Calculated properties

HSE06 predicts that interstitial Ni in α-Al2O3 (space group R-3c) (neutral) has a distance from Ni to O (the 2 nearest O) of 1.83 Å, a stretching force constant between Ni and O (the 2 nearest O) of 15.5 eV/Å², a distance from Ni to Al (the nearest Al) of 2.15 Å, a stretching force constant between Ni and Al (the nearest Al) of 10.8 eV/Å², a distance from Ni to O (the 3rd nearest O) of 2.20 Å and a stretching force constant between Ni and O (the 3rd nearest O) of 2.7 eV/Å².

r2SCAN molecular dynamics predicts that one impact of a neutral 25 eV Ar atom on mixed H/Cl-terminated Si(111) obtained by exchanging 5.2 H per nm² for Cl on the fully H-capped top Si atoms (incident along the normal, on a line that passes 1.16 Å from Cl 2.0 Å above the top and 1.16 Å from Si 0.1 Å below the top, slab at 0 K) (remark: one trajectory, not a mean) has a kinetic energy of the atoms that stay (at the run's end, after 408 fs) of 5.13 eV, a gain in potential energy (at the run's end, after 408 fs) of 9.46 eV and an energy carried off by the damping that stands for the surrounding solid (at the run's end, after 408 fs) of 7.06 eV.

binary-encounter-Bethe (BEB) theory on G0W0 levels//ωB97X-D3(BJ) predicts that gaseous ReS (name: rhenium monosulfide) (remark: not checked against measurements; a ground state's spin is unsure) has a total electron-impact ionization cross section at 50 eV of 11.1 Å², a total electron-impact ionization cross section at 70 eV of 11.0 Å², a total electron-impact ionization cross section at 100 eV of 10.3 Å², a total electron-impact ionization cross section at 200 eV of 7.75 Å², a total electron-impact ionization cross section at 500 eV of 4.39 Å² and a total electron-impact ionization cross section at 1000 eV of 2.62 Å².

rev-vdW-DF2 gives an ordered monolayer of the aminosilane C8H21NSi (O-H* + R-SiMe2(NMe2) → O-SiMe2R* + HNMe2, R = butyl) on m-HfO2(001) (hydroxylated, 7.6 bridging OH per nm²) (2.53 molecules per nm², 2 per cell) a number of gauche bonds in the tails of 0 per cell, a mean number of bonds to the surface of 1 per molecule and a mean bond length from the molecule's Si to the surface's O of 1.69 Å.

ωB97M-V//ωB97X-D3(BJ) gives the gas-phase dissociative electron attachment e⁻ + TeMe(OSiMe3) → Te(OSiMe3)⁻ + CH3 (remark: not checked against measurements) a thermochemical threshold energy at 0 K of 0.22 eV.

LAK with a full core hole on r2SCAN geometries predicts that an O atom (neighbours Ga at 1.81 Å (which has 4 O), In at 2.15 Å (5 O), In at 2.17 Å (7 O)) in a-InGaZnO4 cooled at a rate of 3 × 10¹² K/s (defect-free, quenched sample 6, 1 eV broadening, energy scale calibrated to ZnO's measured peak) (remark: not checked against measurements; a learned potential made the glass) has a peak cross-section of the O K-edge absorption (1st of 3 peaks) of 0.99 Mb, a peak cross-section of the O K-edge absorption (2nd of 3 peaks) of 0.65 Mb and a peak cross-section of the O K-edge absorption (3rd of 3 peaks) of 0.39 Mb.

rev-vdW-DF2 predicts that the reaction CH3CH2OH* → CH3CHOH* + H* on Ru(0001) precovered with 1.3 dmbd per nm² (1.59 nm² cell, dmbd: 2,3-dimethylbutadiene) (remark: this method missed its lab check on clean surfaces' barriers; the clean surface's cell may differ in width) has an energy of the transition state less that on the clean surface, both relative to the gas of 0.20 eV.

LAK on r2SCAN geometries predicts that an In atom (bonded to 6 O at 2.05 to 2.60 Å) in In-Ga-Zn oxide (amorphous, 2:1:1 metal atomic ratio) (defect-free, quenched sample 8) (remark: such values missed their lab check, which had only other elements; a learned potential made the glass) has a quadrupole coupling C_Q of ¹¹⁵In of -202 MHz.

r2SCAN gives α-Ga2O3 (R-3c) with Cl on 2.08% of the O sites (1.3×10²¹ cm⁻³) (periodic array of neutral dopants, at the undoped r2SCAN lattice, no spin-orbit coupling) (remark: not checked against measurements) a number of free electrons per dopant of 1.

HSE06 gives Ni on Hf's site in HfSiO4 (space group I41/amd) (remark: less sure for a partly filled d or f shell; a charge may not be stable; the host's gap may be too narrow; this method missed its lab check) a transition level above valence band (+2/+1) of 0.01 eV and a transition level below conduction band (+2/+1) of 7.23 eV.

HSE06 predicts that an added C atom (bonded to 3 O at 1.23 to 1.32 Å; 1.7 Å into the amorphous InGa3Zn2O8 from the interface) at C on O's site with added H (charge +7; 2.9 Å into the amorphous InGa3Zn2O8 from the interface) in a stack of amorphous InGa3Zn2O8 capped with amorphous HfO2 (remark: one small model of the interface; includes a wider rearrangement of the stack; an unsure alignment; atoms move off their sites) has an intrinsic-atomic-orbital (IAO) charge of C (ground state) of 0.78 e.

HSE06 gives oxygen vacancy in amorphous indium–tungsten oxide (In:W atomic ratio 5:1) (mean over 3 sites with 2 In around the O site) (remark: a learned potential made the glass; probably too shallow; leaves out levels buried in the valence band) a filled Kohn-Sham defect level relative to the conduction band minimum (charge 0) of -1.29 eV.

PBEsol predicts that isolated Ru_ad on Pt(111) with a 1/4 ML I adlayer (remark: the adatom is metastable, as it's lower once it enters or rearranges the surface; functionals disagree on its spin; the added element's arrangement is assumed) has a distance to the nearest Pt atom (at its lowest site) of 2.41 Å, a height above the clean surface's outermost atom (at its lowest site) of -0.34 Å, a Bader charge (at its lowest site) of 0.34 e and a magnitude of its Hirshfeld spin moment (at its lowest site) of 0.00 μB.

HSE06 gives a complex of O on the C site and Ga on the Si site in 4H-SiC (space group P6_3mc) (in its lowest form at each charge) (remark: not checked against measurements) a change in formation energy at a hydrostatic volume change of -1.5% (charge +1, Fermi level at the valence band top) of 51 meV, a change in formation energy at a hydrostatic volume change of +1.5% (charge +1, Fermi level at the valence band top) of -52 meV, a change in formation energy at -2% biaxial strain in the (001) plane (charge +1, Fermi level at the valence band top) of 179 meV, a change in formation energy at +2% biaxial strain in the (001) plane (charge +1, Fermi level at the valence band top) of -28 meV, a change in formation energy at -1% strain under uniaxial stress along [100] in the most favourable orientation (charge +1, Fermi level at the valence band top) of 86 meV and a change in formation energy at +1% strain under uniaxial stress along [100] in the most favourable orientation (charge +1, Fermi level at the valence band top) of 12 meV.

DD-PBE0 on r2SCAN geometries gives a single Y impurity atom in glassy SiOₓ with x = 1.5 (charge +2, Fermi level at mid-gap, mean over cells' lowest sites) (remark: not checked against measurements; the glass is a bond-switching model; the glass settled further in some cells; charge or spin leaves the guest in some cells) a solution energy (against a free Y atom) of -2.68 eV.

RPBE on r2SCAN geometries predicts that Cr on the Mo site in Mo2N (space group I4_1/amd) (remark: not checked against measurements; the host's order may not be its lowest; the perfect host can distort, which makes this less sure; may not be converged with the cell's size) has a solution energy (against bulk Cr and bulk Mo) of -0.31 eV.